Ti(C5H4-tBu)2Cl2 molecular crystal, crystal type: molecular, space group: P212121, formula units per primitive cell: 4 by rev-vdW-DF2 -> mean Ti-Cl bond length 2.369 Å, mean Ti-C bond length 2.410 Å, shortest intermolecular Cl-H contact 2.53 Å, shortest intermolecular C-H contact 2.67 Å, shortest intermolecular H-H contact 2.14 Å